Computed values

Formula, Space group, System, Theory, M_tot(with vacancy) − M_tot(pristine) [μ_B]
Bi2Sb2Te3, #166, neutral vacant tellurium site (Va(Te)), r2SCAN+rVV10, 0.00
CuIn3Sb2Te2, #115, neutral vacant copper site (Va(Cu)), r2SCAN+rVV10, 0.00